Compound & Symmetry & Functional & Energy of formation [eV per atom] \\
\hline
MoCrC$_{2}$ & P-3m1, No. 164 & DFT-LDA & -0.03 \\
Cu$_{3}$Zn$_{2}$Al$_{5}$ & Cm, No. 8 & DFT-LDA & -0.09 \\